Simulation summary

crystal, system, theory, remark, isotropic ¹³C hyperfine coupling constant [MHz], b(¹³C) (where A∥ = a + 2b) [MHz], net unpaired spin inside the atomic Voronoi polyhedron [electrons]
4H-SiC, "platinum substitutional on silicon, 4H polytype, charge 0, spin 1, on the hexagonal site of Si, about Cs symmetry, nucleus: C with 4 Si at 1.88 to 1.89 Å, 4.76 Å from the atom with the most spin, mean of 4 alike", DD-PBE0 on HSE06 geometries, the ground state is unsure, 7.04, 1.14, 0.021
cubic diamond (C), "magnesium-aluminum pair (Mg_{C}–Al_{C}), charge +1, spin 1, about C3v symmetry, nucleus: C with 4 C at 1.53 to 1.54 Å, 2.39 Å from the atom with the most spin, mean of 6 alike", DD-PBE0 on HSE06 geometries, -, 10.8, 2.34, 0.033